Within r²SCAN+rVV10, Cu3Ga3Al2P2Se6 [I-43m] is found to have a magnetization M of 0.00 μ_B/atom.
Within r²SCAN+U, MnPdF4 [R-3, rhombohedral] is found to have a magnetization M of 0.00 μ_B/atom.
Within r²SCAN+U, NaSr6Ni3O12 [R32] is found to have a magnetization M of 0.05 μ_B/atom.
ordered Mg0.6Zn0.4O [P3m1, trigonal] was studied in r²SCAN, where its magnetization M equals 0.00 μ_B/atom.
NiZr2O5 [C2/c, monoclinic] was studied in r²SCAN+U, where its magnetization M equals 0.00 μ_B/atom.
LaYMgO4 [Pnma] was studied in r²SCAN+rVV10, where its magnetization M equals 0.00 μ_B/atom.
Within rev-vdW-DF2, PoTeSe [P-3m1] is found to have a magnetization M of 0.00 μ_B/atom.
CaLaSc2Ta4O12 [Pmmm, orthorhombic] was studied in r²SCANh, where its magnetization M equals 0.00 μ_B/atom.
Within r²SCAN+U, NiGeWO6 [Pbcn, orthorhombic] is found to have a magnetization M of 0.00 μ_B/atom.
Cu5NbO4 [P-1, triclinic] was studied in r²SCAN, where its magnetization M equals 0.00 μ_B/atom.
CoTe [P63/mmc, hexagonal] was studied in r²SCAN, where its magnetization M equals 0.00 μ_B/atom.
Within r²SCAN, CaPd2SeO6 [Cmmm, orthorhombic] is found to have a magnetization M of 0.00 μ_B/atom.